Computed values

gas-phase reaction SiH2Cl2 → SiCl2 + H2 by transition-state theory on ωB97M-V//PBE0-D3(BJ) (remark: not checked against measurements) => common logarithm of the unimolecular rate coefficient in the high-pressure limit (s⁻¹), 200 °C -20.5, common logarithm of the unimolecular rate coefficient in the high-pressure limit (s⁻¹), 300 °C -14.5, common logarithm of the unimolecular rate coefficient in the high-pressure limit (s⁻¹), 400 °C -10.3
clean monoclinic HfO2(-111), ordered monolayer of the thiol C6H6S (R-SH → RS* + H*, R = phenyl, H* on a surface anion), 4.58 molecules per nm², 2 per cell by r²SCAN+rVV10 on rev-vdW-DF2 geometries (remark: this kind of calculation missed its lab check; such changes were mostly too negative; protons moved, so the layer isn't quite the equation's product) => work function shift ΔΦ on coating (vacuum-level step, excluding band bending) -1.13 eV